Simulation summary

crystal; space group; system; functional; remark; result
YCd₄; Pmma; -; HSE06; -; formation energy -0.3 eV/atom
Ti₂Ru₂CoCuAl₂; P-4m2; P-4m2 atomic arrangement with 67% mixed pairs; HSE06; -; theoretical band gap E_g 0.0 eV
B₆As₅Sb; Cm; (001) plane strained biaxially by +2%; r²SCAN; -; electron effective mass 0.29 mₑ
IrCu₆; R-3m; -; SCAN; -; electronic DOS in a window of about ±0.2 eV centered on the Fermi energy 0.400 states/eV per atom
Si₉C₇; P3m1; -; GFN1-xTB (tight binding); doubtful: the cell's symmetry or starting geometry may have kept it from a lower structure; electronic DOS in a window of about ±0.4 eV centered on the Fermi energy 0.186 states/eV per atom
Li₂TeF₆; P-31c; -; HSE06; -; formation energy -2.5 eV/atom
V₈CrFe₃; C2/m; -; MACE-MPA-0 (machine-learned potential); -; B_0 169 GPa
ordered In₀.₅Al₁.₅NAs; R3m; -; PBEsol; -; formation energy -0.4 eV/atom
V₂MoZrN₄; P-6m2; -; LDA; -; theoretical band gap E_g 0.0 eV
RhSn₂; Pnma; applied [001]–[100] shear of +3.6%; LDA; -; electronic DOS in a window of about ±0.4 eV centered on the Fermi energy 0.484 states/eV per atom
Ru₃Co₅; Pmm2; -; PBEsol+DMFT; -; theoretical band gap E_g 0.0 eV
Hf2Pt2Co2ZnGa; P-4m2; at 3 GPa; vdW-DF2; -; "electronic DOS in a window of about ±0.2 eV centered on the Fermi energy 0.657 states/eV per atom; spin polarization near E_F -20.22 %; largest atomic spin magnetic moment 0.952 Bohr magnetons"